Computed values

1. Mg<sub>2</sub>HfO<sub>4</sub> (space group P4<sub>1</sub>22, no. 91): r²SCAN net magnetic moment μ 0.00 Bohr magnetons per atom
2. InAlBiAs (space group I2<sub>1</sub>2<sub>1</sub>2<sub>1</sub>, no. 24), (012) facet: r²SCAN (remark: on (012), N next to Al, H to As) dissociation barrier of adsorbed NH<sub>3</sub> (r2SCAN) 1.16 eV, energy of dissociatively adsorbed NH<sub>3</sub> with adjacent fragments, using the r²SCAN functional -0.73 eV, NH<sub>3</sub> dissociation TS energy (r2SCAN) -0.306 eV
3. ordered CdTe<sub>0.2</sub>S<sub>0.8</sub> (space group I-4m2, no. 119): DD-r2SCANH with spin-orbit coupling theoretical E<sub>gap</sub> 1.64 eV [observed: CdTe0.2S0.8 (alloy): optical gap = 2.0 eV (film, direct allowed transition, Tauc plot)]
4. GeI<sub>2</sub>Cl (space group C2/m, no. 12), (001) facet: r2SCAN+rVV10 surface formation energy 0.09 J/m2